We ran DFT (r2SCAN) on Ba24NbMo7O48 (space group P1) and found that its modulus of rigidity (G) is 37 GPa and its elastic modulus is 97 GPa.

We ran DFT (r2SCAN) on ZrGe2 (space group Cmcm, No. 63) and found that its modulus of rigidity (G) is 79 GPa and its elastic modulus is 193 GPa.